* gas-phase dissociative ionization e⁻ + SiMe2(OSiH3) → SiMe(OSiH3) + CH3⁺ + 2 e⁻: B2GP-PLYP-D3(BJ)//ωB97X-D3(BJ) (remark: not checked against measurements) thermochemical threshold energy at 0 K 12.08 eV
* gas-phase dissociative ionization e⁻ + BCl(NMe2) → BCl + NMe2⁺ + 2 e⁻: PBE0-D3(BJ)//ωB97X-D3(BJ) (remark: not checked against measurements; a ground state's spin is unsure; the ion is taken intact, though it has a lower isomer) thermochemical threshold energy at 0 K 12.57 eV